Computed values

HLE17 run on Fe6Sc2N (space group P4/mmm) finished: density of states within about 0.4 eV of the Fermi level = 0.591 states/eV per atom, spin polarisation near the Fermi level = -74.88 %, largest spin moment on one atom = 2.495 μB